1. InAl5As4P2 (P3m1), at 4 GPa: GLLB-SC calculated minimum direct band gap 3.003 eV
2. ScCl3 (Pmmn), on the lattice of YCl3: HSE06+D3 calculated minimum direct band gap 4.480 eV, median energy of optical transitions 9.527 eV